First-principles data

| Formula | Symmetry | Case | Method | Remark | Result | measured |
|---|---|---|---|---|---|---|
| MgTlO6I | P312 | neutral Mg interstitial, 27-atom cell | HSE06 | - | theoretical maximum bandgap in the neighbourhood of the Fermi energy 1.440 eV; theoretical energy separation between the highest filled and lowest empty states 0.000 eV | - |
| CdCN2 | R-3m | Ge substituting for N, 12.5% Ge | HSE06 | doubtful: the cells may be in different spin or electronic states, so their differences needn't come from the stated change | theoretical maximum bandgap in the neighbourhood of the Fermi energy 1.433 eV; theoretical energy separation between the highest filled and lowest empty states 0.000 eV | - |
| kieserite-type H2MnSeO5 | - | Mn_{Se}× defect, periodic cell with 36 atoms | DD-RSH-CAM | not the ground state; doubtful | theoretical maximum bandgap in the neighbourhood of the Fermi energy 2.488 eV | - |
| InAl7P8 | No. 8 | - | HSE06 | - | theoretical maximum bandgap in the neighbourhood of the Fermi energy 1.693 eV; theoretical energy separation between the highest filled and lowest empty states 1.693 eV | - |
| stannite Cu2ZnSiTe4 | - | - | AM05 | - | theoretical maximum bandgap in the neighbourhood of the Fermi energy 0.272 eV; theoretical energy separation between the highest filled and lowest empty states 0.272 eV | band gap 1.47 eV (stannite, 300 K, direct) |
| langasite Ba3Fe3Si2TaO14 | - | - | r2SCAN | not the ground state | theoretical maximum bandgap in the neighbourhood of the Fermi energy 1.897 eV; theoretical energy separation between the highest filled and lowest empty states 1.897 eV | - |
| chalcopyrite CuInS2 | - | Ti_{Cu} defect, 10% Ti doping | r2SCAN | doubtful: the moment doesn't fit the electron count, so bands are partly filled on this k-mesh | theoretical maximum bandgap in the neighbourhood of the Fermi energy 0.353 eV; theoretical energy separation between the highest filled and lowest empty states 0.000 eV | undoped CuInS2 (I-42d): band gap 1.57 eV |
| SrRuP2O8 | No. 12 | Ge_{P} defect, substitution level 1/6 | HSE06 | doubtful | theoretical maximum bandgap in the neighbourhood of the Fermi energy 0.774 eV | - |
| PbCd5S6 | Pm | neutral S vacancy (site 4 of 6), 24-atom cell | HSE06 | - | theoretical maximum bandgap in the neighbourhood of the Fermi energy 1.899 eV; theoretical energy separation between the highest filled and lowest empty states 1.899 eV | - |
| SrCaO2 | No. 123 | F_{O} defect (next to 2 Ca and 4 Sr), substitution level 1/16 | HSE06 | - | theoretical maximum bandgap in the neighbourhood of the Fermi energy 4.838 eV; theoretical energy separation between the highest filled and lowest empty states 0.000 eV | - |
| Mg3HgSe4 | Pmn21 | - | HLE16 | - | theoretical maximum bandgap in the neighbourhood of the Fermi energy 2.528 eV; theoretical energy separation between the highest filled and lowest empty states 2.528 eV | - |
| beta-cristobalite SiO2 | I-42d | Ir substituting for Si, 1 in 16 | GW (G₀W₀@r2SCAN) | doubtful | theoretical maximum bandgap in the neighbourhood of the Fermi energy 4.431 eV | undoped SiO2 (phase not stated): band gap 9.0 eV (indirect) |